Relaxed structures from a DFT study of N on O's site near the interface of Al2O3 on GaN(0001)

They can include metastable forms and reference structures, such as a clean host or a free molecule. Learned potentials proposed many of the starting structures, and made any amorphous part.

A periodic cell (Al104Ga150H8N151O157, charge +1), relaxed in HSE06:
570
Lattice="11.037 11.47 0 -11.92 11.47 0 -0.3313 -0.3754 23.6772" pbc="T T T"
N -3.61 5.5 0.037
N 0.804 10.093 0.04
N -4.055 16.978 0.041
N 0.356 21.572 0.039
N 2.542 4.021 0.064
N -0.51 4.79 0.088
N -4.51 8.561 0.144
N -3.167 13.934 0.115
N 8.301 13.93 0.122
N 2.082 15.489 0.087
N -0.964 16.268 0.134
N 0.343 1.696 0.193
N 4.748 6.278 0.165
N 6.958 8.561 0.153
N -7.574 9.374 0.176
N 3.897 9.367 0.179
N -5.375 11.649 0.228
N 6.096 11.647 0.243
N -0.101 13.166 0.2
N 4.31 17.745 0.167
N 1.687 7.07 0.257
N -1.427 7.835 0.297
N -2.317 10.895 0.281
N 9.158 10.898 0.29
N 1.241 18.544 0.257
N -1.875 19.314 0.291
Ga -8.927 10.642 0.734
Ga 2.547 10.634 0.749
Ga -6.752 12.964 0.667
Ga 4.718 12.961 0.677
Ga -9.754 13.682 0.69
Ga 1.718 13.677 0.71
Ga -4.557 15.216 0.674
Ga 6.917 15.215 0.677
Ga -7.6 15.95 0.75
Ga -0.996 3.022 0.76
Ga 1.228 5.247 0.79
Ga -1.888 5.999 0.788
Ga -4.915 6.755 0.766
Ga 3.48 7.577 0.826
Ga 0.347 8.362 0.838
Ga -5.808 9.833 0.816
Ga 5.661 9.832 0.828
Ga -0.506 11.342 0.8
Ga -3.614 12.205 0.847
Ga -1.438 14.487 0.778
Ga 3.871 15.951 0.753
Ga 0.785 16.726 0.811
Ga -2.344 17.485 0.808
Ga -5.366 18.226 0.772
Ga 3.042 19.054 0.815
Ga -0.099 19.84 0.835
Ga -0.95 22.82 0.805
Ga -2.79 9.087 0.881
Ga 8.681 9.092 0.887
Ga 7.858 12.207 0.861
N 2.115 2.21 2.666
N -0.974 2.978 2.716
N 4.31 4.497 2.714
N 1.23 5.265 2.738
N -1.861 6.013 2.744
N -4.945 6.787 2.726
N 6.529 6.79 2.736
N -8.937 10.628 2.7
N 2.544 10.623 2.714
N -0.52 11.376 2.741
N 10.953 11.379 2.745
N -6.733 12.918 2.658
N 4.743 12.914 2.669
N 1.673 13.677 2.679
N -1.414 14.448 2.726
N -4.522 15.205 2.676
N 6.955 15.201 2.676
N 3.866 15.964 2.715
N 3.439 7.565 2.763
N 0.357 8.332 2.773
N -2.753 9.091 2.803
N 8.718 9.093 2.812
N -5.829 9.856 2.753
N 5.645 9.854 2.767
N -3.628 12.165 2.773
N 7.846 12.163 2.788
N 0.786 16.739 2.751
N -2.31 17.492 2.759
N 2.996 19.036 2.752
N -0.09 19.806 2.771
Ga -8.488 12.411 3.334
Ga 2.991 12.407 3.347
Ga -6.279 14.69 3.33
Ga 5.199 14.689 3.332
Ga 0.355 1.704 3.356
Ga 2.551 3.981 3.359
Ga -0.532 4.751 3.386
Ga -3.633 5.5 3.355
Ga 4.764 6.276 3.367
Ga 1.674 7.042 3.397
Ga -1.418 7.799 3.385
Ga -4.521 8.568 3.396
Ga 6.953 8.568 3.414
Ga -7.609 9.361 3.363
Ga 3.869 9.357 3.382
Ga 0.798 10.112 3.406
Ga -2.296 10.883 3.391
Ga 9.18 10.884 3.402
Ga -5.411 11.656 3.356
Ga 6.065 11.654 3.373
Ga -0.086 13.169 3.359
Ga -3.192 13.958 3.365
Ga 8.289 13.959 3.37
Ga 2.108 15.451 3.363
Ga -0.979 16.225 3.39
Ga -4.082 16.974 3.367
Ga 4.323 17.747 3.354
Ga 1.232 18.52 3.394
Ga -1.864 19.279 3.396
Ga 0.356 21.587 3.4
N 0.346 1.69 5.318
N 2.542 3.981 5.324
N -0.532 4.744 5.342
N -3.627 5.51 5.31
N 4.758 6.286 5.326
N 1.666 7.035 5.348
N -1.415 7.797 5.338
N -4.513 8.579 5.338
N 3.866 9.348 5.337
N -7.615 9.351 5.314
N -2.291 10.873 5.337
N -5.403 11.645 5.305
N 6.074 11.64 5.327
N -8.499 12.401 5.295
N 2.981 12.398 5.309
N -0.094 13.159 5.316
N -3.179 13.937 5.32
N 8.301 13.937 5.329
N -6.28 14.692 5.295
N 5.2 14.689 5.294
N 2.098 15.45 5.323
N -0.98 16.218 5.345
N -4.078 16.987 5.325
N 4.317 17.754 5.31
N 1.22 18.51 5.344
N -1.863 19.276 5.35
N 0.341 21.571 5.344
N 6.96 8.578 5.364
N 0.787 10.098 5.351
N 9.183 10.87 5.352
Ga 4.313 4.496 5.937
Ga -4.947 6.787 5.944
Ga -5.846 9.86 5.943
Ga -3.63 12.144 5.942
Ga -6.736 12.908 5.934
Ga 4.743 12.913 5.945
Ga -4.514 15.2 5.945
Ga 6.963 15.203 5.95
Ga 3.874 15.965 5.926
Ga 2.991 19.032 5.947
Ga -0.089 -0.089 5.989
Ga 2.104 2.197 5.968
Ga -0.968 2.962 5.983
Ga 1.225 5.255 5.996
Ga -1.866 6.014 5.969
Ga 6.522 6.788 5.975
Ga 3.43 7.559 5.966
Ga 0.343 8.312 5.988
Ga -2.734 9.082 5.961
Ga 8.737 9.085 5.987
Ga 5.629 9.859 5.976
Ga -8.935 10.622 5.966
Ga 2.545 10.62 5.984
Ga -0.529 11.38 5.985
Ga 7.849 12.147 5.957
Ga 1.661 13.666 5.97
Ga -1.411 14.428 5.973
Ga 0.782 16.728 5.986
Ga -2.312 17.491 5.969
Ga -0.1 19.788 5.988
N 2.094 2.191 7.931
N -4.073 3.728 7.903
N 4.312 4.504 7.892
N -1.87 6.002 7.924
N -4.939 6.797 7.89
N 6.523 6.8 7.94
N -8.056 7.562 7.899
N 3.421 7.56 7.923
N 0.344 8.299 7.944
N -2.719 9.076 7.91
N 8.743 9.076 7.949
N -5.852 9.861 7.888
N 5.622 9.861 7.936
N -8.952 10.614 7.916
N 2.535 10.612 7.94
N -12.001 11.362 7.948
N -0.517 11.367 7.941
N -3.625 12.128 7.891
N 7.853 12.13 7.91
N -6.749 12.901 7.881
N 4.731 12.91 7.894
N 1.653 13.661 7.932
N -1.4 14.414 7.935
N -4.506 15.194 7.896
N 3.869 15.97 7.874
N -2.321 17.483 7.925
N -0.105 19.773 7.945
N -0.959 2.95 7.951
N 1.22 5.252 7.972
N 0.771 16.724 7.96
Ga -2.745 2.445 8.53
Ga -6.711 6.291 8.486
Ga 4.742 6.29 8.532
Ga -4.505 8.6 8.5
Ga -7.618 9.352 8.533
Ga -5.402 11.649 8.52
Ga 6.073 11.664 8.535
Ga -3.18 13.904 8.524
Ga -6.284 14.68 8.486
Ga 5.188 14.692 8.504
Ga 2.124 15.44 8.536
Ga 0.348 1.656 8.62
Ga 2.565 3.964 8.551
Ga -0.563 4.745 8.603
Ga -3.638 5.515 8.558
Ga 1.672 7.047 8.595
Ga -1.422 7.775 8.578
Ga 6.964 8.603 8.55
Ga 3.85 9.339 8.575
Ga -10.692 10.074 8.61
Ga 0.78 10.071 8.607
Ga -2.289 10.865 8.553
Ga 9.189 10.87 8.579
Ga -8.504 12.386 8.567
Ga 2.977 12.394 8.574
Ga -0.093 13.13 8.62
Ga -1.018 16.208 8.572
Ga -4.08 16.972 8.555
Ga 1.233 18.52 8.571
Ga -1.862 19.25 8.591
N -6.699 6.305 10.413
N -4.498 8.644 10.431
N -6.28 14.678 10.411
N 5.176 14.699 10.445
N -2.746 2.444 10.466
N 2.605 3.955 10.519
N -3.671 5.512 10.522
N 4.743 6.309 10.494
N -1.429 7.738 10.527
N 6.953 8.642 10.529
N 3.833 9.339 10.534
N -7.633 9.361 10.476
N -2.266 10.867 10.494
N 9.205 10.864 10.53
N -5.413 11.681 10.458
N 6.056 11.707 10.476
N -8.529 12.376 10.522
N 2.957 12.394 10.534
N -3.17 13.901 10.459
N 2.15 15.439 10.499
N -4.114 16.969 10.529
N 0.342 1.615 10.616
N -0.576 4.741 10.597
N 1.686 7.029 10.578
N -10.685 10.008 10.579
N 0.786 10.009 10.57
N -0.094 13.098 10.624
N -1.051 16.206 10.552
N 1.251 18.495 10.559
N -1.868 19.217 10.552
Ga 6.511 6.832 11.026
Ga -5.847 9.902 11.045
Ga 0.777 16.684 10.993
Ga -1.008 2.911 11.116
Ga -4.095 3.702 11.052
Ga 1.256 5.22 11.066
Ga -4.967 6.859 11.073
Ga -7.989 7.575 11.087
Ga -2.72 9.097 11.072
Ga 8.76 9.098 11.113
Ga 5.593 9.95 11.067
Ga -6.754 12.924 11.103
Ga 4.715 12.957 11.132
Ga -1.446 14.387 11.129
Ga -4.528 15.138 11.054
Ga -7.531 15.965 11.059
Ga 3.926 16.018 11.058
Ga 2.116 2.188 11.201
Ga 3.43 7.564 11.221
Ga 0.307 8.228 11.248
Ga -8.946 10.598 11.207
Ga 2.511 10.614 11.197
Ga -3.636 12.116 11.152
Ga 7.841 12.136 11.167
Ga 1.675 13.681 11.202
Ga -0.109 19.7 11.249
Ga -1.953 6.013 11.288
Ga -11.998 11.257 11.291
Ga -0.531 11.261 11.267
Ga -2.389 17.478 11.266
H -3.579 12.047 12.69
H 7.871 12.088 12.708
O -4.911 7.4 12.834
O 0.65 16.521 12.827
O 1.33 5.092 12.906
O 6.425 7.148 12.945
O -7.586 7.478 12.889
O -2.443 8.976 12.903
O -6.152 10.008 12.857
O 5.233 10.243 12.878
O -7.019 13.164 12.912
O -4.559 14.697 12.856
O 6.845 14.769 12.869
O -6.868 16.086 12.875
O 4.313 16.17 12.915
O 1.818 2.459 13.042
O -1.09 2.975 13.032
O 4.424 13.19 12.993
O -2.982 20.389 12.953
O -2.506 6.13 13.123
O 0.167 7.866 13.133
O -0.311 10.721 13.075
O -8.946 10.836 13.092
O 2.485 10.94 13.059
O 1.427 13.973 13.054
O -1.504 14.469 13.077
O -2.929 17.59 13.122
O -0.74 22.154 13.097
N 3.82 7.454 13.171
O -0.259 19.318 13.161
Al 0.487 3.67 13.706
Al 5.074 6.16 13.651
Al -3.345 7.672 13.658
Al -6.274 14.557 13.737
Al -3.851 19.067 13.726
Al -6.193 8.405 13.803
Al 5.16 14.707 13.758
Al 0.068 15.086 13.772
Al -2.74 2.906 13.857
Al 5.098 8.826 13.897
Al -7.296 10.982 13.893
Al 4.061 11.408 13.901
Al -3.161 14.334 13.885
Al 3.623 17.512 13.918
Al 0.414 17.867 13.932
Al 0.984 6.493 13.984
Al -0.943 9.174 14.032
O 2.759 7.128 14.126
Al -1.412 20.659 14.068
Al 1.073 11.117 14.229
Al -10.367 11.108 14.304
O -0.367 5.117 14.564
Al -9.164 13.869 14.562
Al 2.349 13.931 14.587
O -3.23 12.779 14.758
O 8.226 12.826 14.763
O -0.73 16.73 14.817
O 2.004 17.665 14.751
Al -2.06 5.724 14.892
O -4.506 8.628 14.863
O 6.775 8.627 14.85
O -7.223 9.459 14.947
O -7.777 14.922 14.943
Al -2.563 17.208 14.89
O -1.844 7.642 15.047
O 3.67 15.073 15.004
O -2.57 4.04 15.141
O -6.356 6.835 15.063
O 4.139 9.666 15.066
O -6.37 11.943 15.052
O 5.189 11.995 15.117
O -2.346 19.109 15.087
O 0.426 0.785 15.183
O 0.725 9.639 15.186
O -1.998 10.246 15.228
O 9.383 10.256 15.202
O -8.893 12.226 15.227
O 0.033 12.262 15.178
O 2.749 12.284 15.157
O -5.233 14.409 15.23
O -2.957 15.503 15.151
O 0.223 21.074 15.228
O 1.285 3.23 15.343
O 6.181 14.487 15.262
O 4.895 6.557 15.387
Al -1.73 11.968 15.358
Al 9.708 11.982 15.371
O 0.88 14.649 15.367
O -4.46 17.446 15.528
Al -4.863 12.614 15.621
Al 6.648 12.715 15.664
O -3.846 6.002 15.821
O 1.308 6.262 15.795
Al -3.488 9.646 15.932
Al 7.894 9.654 15.923
Al 3.049 6.644 15.999
Al -4.956 7.349 16.145
Al 6.449 7.316 16.197
Al -4.006 4.263 16.295
Al 0.185 4.956 16.3
Al -4.445 15.69 16.259
Al -7.413 12.331 16.509
Al 1.986 17.982 16.496
Al -7.402 9.19 16.637
O -4.195 11.094 16.565
O 7.278 11.112 16.611
Al 4.153 12.393 16.559
Al 0.183 13.472 16.65
Al -7.542 15.438 16.649
Al -0.605 16.566 16.627
Al 0.625 1.986 16.652
Al 4.044 9.312 16.749
Al 3.93 15.469 16.734
O -1.149 1.507 16.818
O -1.331 5.843 16.822
O -8.883 8.236 16.819
O 2.64 8.222 16.819
Al 1.056 9.126 16.815
O -1.568 12.932 16.821
O -2.224 17.305 16.905
O 0.296 18.014 16.863
Al 0.516 20.54 16.877
Al -1.835 7.549 16.954
O 7.913 8.251 17.028
Al -2.336 19.088 17.032
O -3.445 8.314 17.089
O 3.285 5.279 17.243
O -5.749 12.905 17.229
O -6.141 8.088 17.344
O 5.79 12.984 17.285
O -8.079 13.867 17.29
O 3.408 13.879 17.308
O -5.96 15.994 17.335
O 5.305 8.154 17.358
O -0.59 8.757 17.395
O 5.498 16.012 17.395
O 2.789 16.708 17.405
O -1.19 20.387 17.42
O 0.119 3.626 17.491
O -7.493 10.768 17.467
O -0.449 15.055 17.505
O 4.001 10.875 17.554
O -2.89 3.9 17.733
O -3.397 15.296 17.749
Al -1.894 2.502 18.029
Al -2.341 13.936 18.018
Al -4.752 11.83 18.089
Al 6.745 11.861 18.134
O -10.413 12.857 18.097
O 1.099 12.894 18.098
O 1.563 9.882 18.42
O -9.948 9.848 18.457
Al -2.356 5.347 18.708
O -3.394 12.653 18.747
Al -2.861 16.828 18.69
O 8.091 12.709 18.78
O -1.802 7.127 18.921
Al -1.149 9.351 19.011
Al -8.531 13.834 19
Al 2.873 13.83 18.995
O -2.249 18.669 18.955
Al -6.411 7.699 19.059
Al 5.052 7.723 19.076
Al -1.631 20.833 19.101
Al 2.918 5.388 19.186
O -0.608 11.056 19.211
Al -10.365 11.464 19.189
Al 1.118 11.477 19.179
Al -6.016 16.126 19.164
Al 5.463 16.128 19.226
Al 0.375 3.496 19.345
O 2.203 3.725 19.284
O 4.645 6.035 19.332
O 1.606 6.67 19.279
O -2.745 10.103 19.345
O 8.687 10.14 19.341
O -5.54 10.776 19.252
O 5.93 10.832 19.306
O 1.694 15.175 19.349
O -1.06 22.526 19.315
O -6.831 6.03 19.417
O -7.74 8.827 19.425
O 3.729 8.86 19.415
Al -7.366 10.662 19.36
Al 4.111 10.708 19.431
Al -0.127 14.971 19.389
O -1.211 16.45 19.421
Al 2.487 16.817 19.379
O 1.221 18.129 19.444
O -0.864 2.232 19.471
O -0.761 4.932 19.522
O -1.336 13.681 19.492
Al 1.913 8.467 19.595
O -8.507 12.092 19.588
O 2.937 12.11 19.637
Al 1.489 19.931 19.643
O -3.912 5.178 19.714
Al -2.031 11.983 19.674
Al 9.456 12.027 19.696
O -7.04 14.745 19.67
O 4.369 14.763 19.695
O -4.383 16.68 19.694
Al -0.228 6.672 19.799
Al -4.321 9.663 19.846
Al -0.658 18.153 19.802
O -4.977 8.089 19.931
O 6.491 8.121 19.933
Al 7.132 9.702 19.886
O 0.08 8.512 20.031
O -0.352 19.976 20.058
O -10.324 11.201 21.124
O 1.12 11.188 21.119
O 0.587 3.628 21.28
O 3.033 5.199 21.251
O -7.498 10.635 21.315
O 3.954 10.635 21.342
O 0.095 15.131 21.309
O 2.605 16.629 21.304
O 2.015 8.639 21.425
O -2.574 12.103 21.404
O 8.894 12.119 21.417
O -5.164 13.579 21.358
O 6.29 13.574 21.36
O -0.682 6.348 21.549
O -9.452 8.665 21.459
O -8.493 13.787 21.517
O -6.119 16.277 21.53
O 5.371 16.264 21.527
O -1.156 17.801 21.542
O -2.503 3.852 21.588
Al -3.86 5.131 21.648
O -4.202 9.748 21.616
O 7.263 9.759 21.647
O 2.951 13.778 21.564
Al -6.651 14.437 21.558
Al 4.8 14.43 21.575
O -2.95 15.344 21.584
O -3.444 6.925 21.724
O -6.646 7.658 21.74
O 4.818 7.658 21.72
Al -8.745 11.949 21.664
Al 2.695 11.949 21.688
Al -4.319 16.613 21.653
O -3.904 18.404 21.721
O -1.882 20.75 21.746
Al 2.27 3.693 21.844
O -1.424 9.269 21.765
Al 0.469 9.596 21.769
Al 0.038 21.086 21.772
Al -0.844 4.522 21.854
Al -4.838 8.072 21.884
Al 6.626 8.078 21.897
Al -3.553 13.614 21.907
Al 7.903 13.617 21.916
Al 1.792 15.141 21.877
Al -1.313 16.009 21.935
Al 4.459 5.912 21.978
Al -7.82 9.015 21.996
Al 3.634 9.003 22.001
Al 4.042 17.383 21.984
Al -2.694 10.479 22.14
Al -2.296 19.013 22.145
Al -1.841 7.535 22.154
Al 8.779 10.494 22.151
H -0.009 1.299 22.852
H 1.352 6.722 22.916
H -5.67 11.246 22.887
H 5.804 11.243 22.901
H -0.455 12.771 22.858
H 0.905 18.192 22.916
N -8.82 11.999 23.639
N 2.646 11.992 23.658
N -6.65 14.348 23.65
N 4.818 14.345 23.658
